Simulation summary

transition-state theory on optB88-vdW//r²SCAN+rVV10 predicts that the reaction Mo(NtBu)2(NMe2)2 → Mo(NtBu)2(NMe2)* + NMe2* (Mo(NtBu)2(NMe2)2 = bis(tert-butylimido)bis(dimethylamido)molybdenum) at a full inhibitor layer of 3-hexyne (bound by hexyne → C6H9* + ½ H2; 3.3 per nm²), less one molecule per cell, on clean (110) surface of molybdenum (1.54 nm² cell, gas at 10 Pa) (remark: not checked against measurements; a product has no bond to the surface, and might desorb; from a constrained structure, not a true saddle; with estimated vibrations) has a log10(k$_{rev}$/s⁻¹) at 250 °C of -10.1. transition-state theory on optB88-vdW//r²SCAN+rVV10 gives the reaction HfCl4 → HfCl3* + Cl* at a full inhibitor layer of methanethiol (bound by MeSH → CH3S* + ½ H2; 8.1 per nm²) on bare W(110) (1.48 nm² cell, gas at 10 Pa) (remark: not checked against measurements; a product has no bond to the surface, and might desorb; other bonds change too; the inhibitors move aside, over an unknown barrier; with estimated vibrations) a log10(k$_{rev}$/s⁻¹) at 250 °C of 12.2. transition-state theory on rev-vdW-DF2//r²SCAN+rVV10 predicts that the reaction Ru(dmbd)(CO)3 → Ru(dmbd)(CO)2* + CO* (Ru(dmbd)(CO)3 = tricarbonyl(2,3-dimethylbutadiene)ruthenium) at a full inhibitor layer of trimethoxy(propyl)silane (bound by Si(nPr)(OMe)3 → SiC5H13O2* + CH3O*; 1.7 per nm²) on clean TiN (100) facet (1.78 nm² cell, gas at 10 Pa) (remark: not checked against measurements; an unconfirmed saddle; with estimated vibrations) has a log10(k$_{rev}$/s⁻¹) at 250 °C of 6.5. transition-state theory on HSE06-D3(BJ)//r²SCAN+rVV10 gives the reaction [C5H7O2]* + Hf(OtBu)4 → OtBu* + [C5H7O2]Hf(OtBu)3* (Hf(OtBu)4 = tetrakis(tert-butoxo)hafnium) at a full inhibitor layer of acetylacetone (enol) (bound by Hacac + OH* → C5H7O2* + H2O; 3.3 per nm²) on amorphous HfO2 with 6.7 OH per nm² (1.19 nm² cell, gas at 10 Pa) (remark: not checked against measurements; a higher saddle may lie on the way; a product has no bond to the surface, and might desorb; an unconfirmed saddle; one patch of a glass that a learned potential made; with estimated vibrations) a log10(k$_{rev}$/s⁻¹) at 250 °C of -20.5.